Simulation summary

compound	symmetry	functional	remark	relative energy vs. the P3121 polymorph [meV/atom]
TiO2	P6222	SevenNet-l3i5 (machine-learned potential)	-	0.11
α-cristobalite SiO2	P41212	PBE+D3(BJ)	-	18.67
low-cristobalite AlPO4	C2221	GGA-PBE	-	-5.99
rutile GeO2	-	GGA-PBE	-	2.25
trigonal Te	-	SCAN	doubtful: it includes the strain energy of another functional's geometry	0.03
gray selenium (Se)	-	MACE-MPA-0 (machine-learned potential)	doubtful: it includes the strain energy of another functional's geometry	-0.15
beta-quartz BeF2	-	r2SCAN meta-GGA	-	12.67